First-principles data

Crystal	Case	Theory	Remark	Result
(0001) face of 4H-SiC with one hydrogen atom bonded to every surface silicon atom	etch step (*C)3Si• + SF4(g) → (*C)3SiF + SF3(g) (the dangling bond taking F from SF4), 0.98 nm² cell	RPBE//r2SCAN+rVV10	not checked against measurements; on the hexagonally stacked one of this polytype's two terraces	E_ads = E(surface + reactant) − E(surface) − E(reactant) 0.16 eV; E(adsorbed products) − E(separated reactants) -2.32 eV
(0001) face of β-Si₃N₄ bearing 6.0 NH₂ and 6.0 NH per 100 Å²	reaction N-SiH2(NHtBu)* + N → N-SiH(NHtBu)* + NH (hydrogen abstraction by a radical; following N-H* + SiH2(NHtBu)2 → N-SiH2(NHtBu)* + tBuNH2; the grafted Si is bonded to one NH of the surface), 1.50 nm² cell	RPBE//r2SCAN+rVV10	not checked against measurements; no other adsorption site was searched	E(pre-reaction complex) − E(surface) − E(gas-phase reactant) 0.06 eV
Si₀.₅Ge₀.₅(100)-(2×1):Cl (one Cl per dimer atom)	etch step (*Si)2GeCl2 + HCl(g) → (*Si)GeCl3 + *SiH (HCl breaking the Ge-Si back bond; once the site has reacted with 1 HCl), at the Ge that starts bonded to Cl at 2.17, Cl at 2.19, Si at 2.41 and Si at 2.43 Å, whose 2.43 Å bond breaks, 1.22 nm² cell	HSE06-D3(BJ)//r2SCAN+rVV10 with a CCSD(T) cluster correction	not checked against measurements; includes the strain of a crowded layer; one random arrangement of the alloy	E_ads = E(surface + reactant) − E(surface) − E(reactant) -0.18 eV; product energy minus the sum of the isolated reactant energies -0.29 eV
α-cristobalite SiO₂(101) with a single-silanol density of 4.9 nm⁻²	reaction O-W(NtBu)2(NMe2)* + NH3 → O-W(NtBu)2(NH2)* + HNMe2 (co-reactant's ligand exchange; following O-H* + W(NtBu)2(NMe2)2 → O-W(NtBu)2(NMe2)* + HNMe2; the grafted W is bonded to one O of the surface), 1.63 nm² cell	HSE06-D3(BJ)//r2SCAN+rVV10	not checked against measurements	E(pre-reaction complex) − E(surface) − E(gas-phase reactant) -0.70 eV; reaction energy after byproduct desorption, relative to the separated reactants 0.45 eV; E_rxn at the preferred site among those considered (non-interacting reactants to non-interacting products) 0.30 eV; ΔE_rxn from separated reactants to products still adsorbed on the surface 0.21 eV; energy change on desorption of the product molecule (adsorbed → gas) 0.24 eV
LaF₃(0001) surface	ligand transfer F* + BCl3 → Cl* + BFCl2, which hands Cl to a top La atom (originally bonded to 9 F; already with 1 Cl in place of as many F), 1.33 nm² cell	ωB97M-V//r2SCAN+rVV10	not checked against measurements	E_ads of the reactant prior to reaction (more negative = stronger binding) -1.34 eV
hydroxylated α-Al₂O₃(0001) with 15.3 bridging OH/nm²	reaction O-H* + CoCp(CO)2 → O-Co(CO)2* + CpH (first ligand exchange), 1.37 nm² cell	ωB97M-V//r2SCAN+rVV10	not checked against measurements	adsorption energy before reaction, E(adsorbed) − E(separated) -0.84 eV; reaction energy to the adsorbed product state, referenced to the separated reactants, before desorption 1.81 eV
clean Ge(111)-2×2 with adatoms	reaction AsCl3(g) → AsCl2* + Cl* (dissociative adsorption; AsCl2 goes to the Ge rest atom and Cl to the Ge adatom) at an adatom and the nearest rest atom (bare Ge and bare Ge), 1.66 nm² cell	r2SCAN+rVV10	not checked against measurements	adsorption energy before reaction, E(adsorbed) − E(separated) -0.64 eV; reaction energy with the separated reactants as the zero of energy, to the product -1.86 eV
β-ZrF₄(100) with one ZrF₄ adunit	ligand transfer F* + HBr → Br* + HF, which hands Br to the added Zr atom (originally bonded to 6 F), 1.54 nm² cell	rev-vdW-DF2//r2SCAN+rVV10	not checked against measurements	E_ads of the reactant prior to reaction (more negative = stronger binding) -0.41 eV; reaction energy ΔE = E(separated products) − E(separated reactants) 0.31 eV; reaction energy to the adsorbed products, referenced to the separated reactants, excluding desorption -0.16 eV; energy of the desorbed gaseous product relative to its adsorbed state 0.47 eV
pristine wurtzite ZnO(101̄0)	etch step Cl2(g) → Cl (on 1 O and 1 Zn) + Cl (on 2 Zn), with the surface's Zn-O formed, and Zn-O parted (Cl2 breaking its Cl-Cl bond), 1.34 nm² cell	HSE06-D3(BJ)//r2SCAN+rVV10	not checked against measurements	E_ads = E(surface + reactant) − E(surface) − E(reactant) -0.70 eV; product energy minus the sum of the isolated reactant energies -1.34 eV
fluorinated monoclinic ZrO2(-111), with 18.0 F per nm²	ligand transfer F* + Si(CH3)3(NMe2) → NMe2* + SiF(CH3)3, which hands NMe2 to a top Zr atom (originally bonded to 5 F and 3 O), 1.33 nm² cell	rev-vdW-DF2//r2SCAN+rVV10	not checked against measurements; the starting site has a lower form; the surface is metastable, as it has a lower form	E_ads of the reactant prior to reaction (more negative = stronger binding) -0.51 eV; reaction energy ΔE = E(separated products) − E(separated reactants) -0.02 eV; reaction energy to the adsorbed products, referenced to the separated reactants, excluding desorption -0.33 eV; energy of the desorbed gaseous product relative to its adsorbed state 0.31 eV; net reaction energy including product desorption, relative to the separated reactants, for the lowest-energy surface form found -0.15 eV
clean GaP(110)	etch step CH3Cl(g) → CH3 (on 1 P) + Cl (on 1 Ga) (CH3Cl breaking its C-Cl bond), 1.25 nm² cell	r2SCAN+rVV10	not checked against measurements	E_ads of the reactant prior to reaction (more negative = stronger binding) -0.59 eV; reaction energy with the separated reactants as the zero of energy -1.85 eV
Si(100)-(2×1), with one Cl on each dimer atom	etch step Cl(g) → Cl (on its neighbour Si), with none of the surface's bonds parted (the first reaction of Cl• near the Si-Si back bond of (*O)(*Si)(*SiCl)SiCl; O inserted in one of its back bonds), 1.18 nm² cell	r2SCAN+rVV10	not checked against measurements; without the halogen atom's spin-orbit coupling	E_ads of the reactant prior to reaction (more negative = stronger binding) -0.29 eV
AlN(101̄0) with all outermost Al and N atoms singly capped by F and H respectively	etch step *Al + *NH2 + HBr(g) → *Al-Br + NH3(g) (HBr turning NH2 into NH3; once the site has reacted with 1 HBr), 0.93 nm² cell	rev-vdW-DF2//r2SCAN+rVV10	not checked against measurements; the reference surface relaxed to a lower form	E_ads = E(surface + reactant) − E(surface) − E(reactant) -0.38 eV
hydroxylated β-Ga2O3(010), with 5.8 terminal OH and 5.8 bridging OH per nm²	reaction O-InEt2* + H2O → O-InEt(OH)* + C2H6 (co-reactant's ligand exchange; following O-H* + InEt3 → O-InEt2* + C2H6; the grafted In is bonded to one O and two OH of the surface), 1.37 nm² cell	HSE06-D3(BJ)//r2SCAN+rVV10	not checked against measurements	adsorption energy before reaction, E(adsorbed) − E(separated) -0.78 eV; net reaction energy including product desorption, from separated reactants to separated products -0.89 eV; energy change from the separated reactants to the separated products, at the energetically preferred site found -1.67 eV; reaction energy to the adsorbed product state, referenced to the separated reactants, before desorption -1.22 eV; energy needed to release the adsorbed product into the gas phase 0.33 eV
GaN(101̄0) surface without adsorbates	reaction PH3(g) → PH2* + H* (dissociative adsorption; PH2 goes to the Ga atom and H to the N atom) at two top atoms that face each other across a trough (bare Ga and bare N), 1.32 nm² cell	HSE06-D3(BJ)//r2SCAN+rVV10	not checked against measurements	adsorption energy before reaction, E(adsorbed) − E(separated) -1.13 eV; reaction energy with the separated reactants as the zero of energy, to the product -2.05 eV
clean GaAs(111)B(2×2) slab	reaction SiH4(g) → SiH3* + H* (dissociative adsorption) at two atoms of one trimer (bare As and bare As), 1.66 nm² cell	HSE06-D3(BJ)//r2SCAN+rVV10	not checked against measurements	adsorption energy before reaction, E(adsorbed) − E(separated) -0.39 eV
clean MgO(100)	ligand transfer O* + BF3 → O-BF2* + F*, which hands F to a top Mg atom (originally bonded to 5 O), 1.41 nm² cell	HSE06-D3(BJ)//r2SCAN+rVV10	not checked against measurements	E_ads of the reactant prior to reaction (more negative = stronger binding) -2.29 eV; reaction energy with the separated reactants as the zero of energy 0.01 eV
clean In₂O₃(111) surface of the bixbyite phase	ligand transfer O* + POCl3 → O-POCl2* + Cl*, which hands Cl to a top In atom (originally bonded to 5 O), 1.78 nm² cell	RPBE//r2SCAN+rVV10	not checked against measurements	E_ads of the reactant prior to reaction (more negative = stronger binding) 0.51 eV
clean InP(110)	etch step SOCl2(g) → 2 Cl (each on 1 In) + SO (on 1 In and 1 P) (SOCl2 breaking its S-Cl bond), 1.47 nm² cell	rev-vdW-DF2//r2SCAN+rVV10	not checked against measurements	E_ads of the reactant prior to reaction (more negative = stronger binding) -0.52 eV; reaction energy with the separated reactants as the zero of energy -2.14 eV
clean GaSb(110) surface	etch step *SbH + HF(g) → F (on 1 Ga) + *SbH-H (HF splitting its H-F bond; once the site has reacted with 1 HF), 1.58 nm² cell	rev-vdW-DF2//r2SCAN+rVV10	not checked against measurements	E_ads = E(surface + reactant) − E(surface) − E(reactant) -0.64 eV; product energy minus the sum of the isolated reactant energies -0.05 eV; ΔE of the same dissociation, separated reactants to lowest-energy product found, bonding not necessarily as in the equation -0.36 eV
LaCl₃(101̄0) surface	ligand transfer Cl* + Sn(acac)2 → acac* + SnCl(acac), which hands acac to a top La atom (originally bonded to 8 Cl), 1.96 nm² cell	RPBE//r2SCAN+rVV10	not checked against measurements	E_ads of the reactant prior to reaction (more negative = stronger binding) 0.33 eV; reaction energy ΔE = E(separated products) − E(separated reactants) -0.41 eV; reaction energy to the adsorbed products, referenced to the separated reactants, excluding desorption -0.39 eV; energy of the desorbed gaseous product relative to its adsorbed state -0.02 eV
Ge(001)-(2×1):H surface, apart from the reacting sites	reaction SiH3CH3(g) → SiH3* + CH3* (dissociative adsorption; SiH3 goes to the Sn atom and CH3 to the Ge atom) at the two atoms of one dimer (bare Ge and bare Sn), 2.56 nm² cell	RPBE//r2SCAN+rVV10	not checked against measurements	adsorption energy before reaction, E(adsorbed) − E(separated) 0.24 eV; reaction energy relative to the separated reactants, product at the best site found -0.54 eV
diamond (111) (H-terminated apart from the reacting site)	reaction SiH2(g) → SiH2* (addition to dangling bonds; the Si atom bridges the two sites) at two neighbouring top atoms (bare C and bare C), 0.88 nm² cell	RPBE//r2SCAN+rVV10	not checked against measurements; a structure isn't fully relaxed; its electronic state is in doubt; one of the step's bonds has already formed	adsorption energy before reaction, E(adsorbed) − E(separated) -2.05 eV
clean RuO₂(110)	etch step CF4(g) → CF3 (on 1 Ru) + F (on 1 Ru), where the CF3 is held only through its F, with no bond from its C to the surface (CF4 breaking its C-F bond), 1.18 nm² cell	rev-vdW-DF2//r2SCAN+rVV10	not checked against measurements; its electronic state is in doubt; r2SCAN+rVV10's magnetism here may be an artefact	E_ads of the reactant prior to reaction (more negative = stronger binding) -0.34 eV
W(110) clean surface	reaction WCl5 → WCl4* + Cl* (dissociative adsorption), 1.13 nm² cell	rev-vdW-DF2//r2SCAN+rVV10	not checked against measurements	adsorption energy before reaction, E(adsorbed) − E(separated) -5.65 eV; reaction energy with the separated reactants as the zero of energy, to the product -5.84 eV; reaction energy relative to the separated reactants, product at the best site found -6.50 eV
amorphous Si₂N₂O with surface concentrations [NH₂] = 1.7 nm⁻², [OH] = 3.4 nm⁻² and [NH] = 3.4 nm⁻²	etch step (*N)(*O)2Si(NH2) + HF(g) → (*N)(*O)SiF(NH2) + *OH (HF breaking the Si-O back bond, with a neighbouring group of the surface as the proton's relay), at the Si that starts bonded to O at 1.63, O at 1.64, N at 1.71 and N at 1.72 Å, whose 1.63 Å bond breaks, 1.18 nm² cell	HSE06-D3(BJ)//r2SCAN+rVV10	not checked against measurements; one patch of a glass that a learned potential made; one site of one small amorphous model; the surface is metastable, as it has a lower form	E_ads = E(surface + reactant) − E(surface) − E(reactant) -0.92 eV; reaction energy at the most favourable site found (product relative to separated reactants) -0.61 eV
bare ZnS(110) of the F4̄3m zinc-blende polymorph	etch step *ZnCl + HCl(g) → *ZnCl-Cl + H (on 1 S) (HCl splitting its H-Cl bond; once the site has reacted with 1 HCl), 1.22 nm² cell	HSE06-D3(BJ)//r2SCAN+rVV10	not checked against measurements	E_ads of the reactant prior to reaction (more negative = stronger binding) -0.68 eV; reaction energy with the separated reactants as the zero of energy -0.31 eV
hydroxylated monoclinic HfO₂(1̄11) with 2.3×10¹⁴ cm⁻² terminal and 2.3×10¹⁴ cm⁻² bridging OH groups	reaction Ni(CO)4 → Ni(CO)3* + CO (neutral ligand's displacement), 1.31 nm² cell	HSE06-D3(BJ)//r2SCAN+rVV10	not checked against measurements	adsorption energy before reaction, E(adsorbed) − E(separated) -0.79 eV; net reaction energy including product desorption, from separated reactants to separated products 0.19 eV; energy change from the separated reactants to the separated products, at the energetically preferred site found 0.04 eV; reaction energy to the adsorbed product state, referenced to the separated reactants, before desorption -0.36 eV; energy needed to release the adsorbed product into the gas phase 0.55 eV
hydroxylated anatase-phase TiO₂(001) at a terminal OH density of 4.7 nm⁻²	etch step *Ti + *OH + HCl(g) → *Ti-Cl + H2O(g) (HCl turning OH into H2O), 1.28 nm² cell	rev-vdW-DF2//r2SCAN+rVV10	not checked against measurements	E_ads of the reactant prior to reaction (more negative = stronger binding) -0.49 eV; reaction energy ΔE = E(separated products) − E(separated reactants) 1.13 eV; reaction energy to the adsorbed products, referenced to the separated reactants, excluding desorption -0.35 eV
LiF(100) surface	ligand transfer F* + CF3COOH → CF3COO* + HF, which hands CF3COO to a top Li atom (originally bonded to 5 F), 1.18 nm² cell	ωB97M-V//r2SCAN+rVV10	not checked against measurements	E_ads of the reactant prior to reaction (more negative = stronger binding) -0.64 eV